r2SCAN+rVV10 gives ScNiSi (#62) a net magnetic moment μ of 0.00 Bohr magnetons per atom.
r2SCAN+rVV10 gives Hg6Tl2Te (C2/c) a crystal density of 11.28 g cm⁻³, a cohesive energy (E_coh) of 1.37 eV atom⁻¹ and a density of states at the Fermi energy of 0.02 per eV per atom.
r2SCAN+rVV10 predicts that Y3GaTe2 (#71) has a V/N of 28.0 Å3/atom.
r2SCAN predicts that U2RhGe2 (#12) (remark: the magnetic order is undecided) has a net magnetic moment μ of 0.00 Bohr magnetons per atom.
r2SCAN predicts that pyrite-type PdSb2 has a formation enthalpy of -0.34 eV atom⁻¹.
PBEsol predicts that the (11-2) face of Y2PtGe (#11) has an E_surf of 1.16 J m⁻².
r2SCAN predicts that the (201) face of Mg2Pt5Ge (#55) (remark: on (201), next to Pt) has an E_FS(H2 dissociation, adjacent fragments, r²SCAN) of -1.07 eV.
r2SCAN predicts that the (012) face of Zr2NiCu (#11) (non-spin-polarized) has an electron work function of 3.78 eV.
r2SCAN+rVV10 predicts that La4GeTe3 (#65) (element: O) has an average binding energy per O atom in the voids of 4.03 eV, a relative volume change on filling with oxygen of 9.4 % and an oxygen uptake in atoms per formula unit of 2.
r2SCAN predicts that the (0001) surface of HoHg3 (P63/mmc) has an electron work function of 3.90 eV.
r2SCAN gives the (10-1) face of Sc6GeS3 (#12) an electron work function of 3.35 eV.
r2SCAN predicts that chalcopyrite ZnSnP2 has an ε_∞ (r2SCAN) of 10.47. In experiments on it, the electronic permittivity is 8.08 (chalcopyrite, 300 K).
r2SCAN+rVV10 predicts that the (310) face of Mg2CdTeSe2 (#36) has an E_surf of 0.47 J m⁻².
r2SCAN predicts that the O interstitial (O_i) in Zr5N2 (#15) has an interstitial oxygen binding energy of 5.60 eV, a volume occupied by a single inserted O atom of -1.3 Å³ and a net spin moment change of the simulation cell after inserting one oxygen atom of 0.00 μB.
r2SCAN predicts that Pt7Ag (#225) has a formation enthalpy of -0.01 eV atom⁻¹.
r2SCAN+rVV10 predicts that NaCuIn2Te4 (#82) has a net magnetic moment μ of 0.00 Bohr magnetons per atom.
G0W0 from r2SCAN (with r2SCAN's spin-orbit coupling added) gives NaLuTi2O6 (#31) a smallest direct bandgap in single-shot GW (G₀W₀) with spin–orbit effects of 4.40 eV and a calculated ΔE_g (direct minus fundamental, SOC-corrected G0W0) of 0.02 eV.
the study of adsorption in BEEF-vdW (on RPBE's structures) predicts that the (101) face of NiSb2 (#58) has a standard deviation of the hydrogen adsorption energy over the BEEF-vdW ensemble of 0.16 eV, a standard deviation of the sulfur adsorption energy over the BEEF-vdW ensemble of 0.13 eV and a Bayesian error estimate (BEEF-vdW) for the difference in hydrogen and sulfur adsorption energies of 0.11 eV.
r2SCAN predicts that LaZnC (#12) (remark: the magnetic order is undecided) has a net magnetic moment μ of 0.07 Bohr magnetons per atom.
r2SCAN gives SiAsS (#2) a crystal density of 3.02 g cm⁻³, a decomposition energy ΔE_d (compound minus competing phases) of 67 meV per atom and a cohesive energy (E_coh) of 3.85 eV atom⁻¹.
r2SCAN predicts that the (21-31) surface of Mg2In (P-62m) has an E_surf of 0.70 J m⁻².
r2SCAN gives the (411) face of Y3Pt4Si4 (#71) an E_surf of 1.46 J m⁻².
r2SCAN gives a neutral S monovacancy (VS) in CuGaOS (#14) (S-rich) an E_f of 2.13 eV.
r2SCAN predicts that HoFe3Ge2 (#194) has a V/N of 15.7 Å3/atom.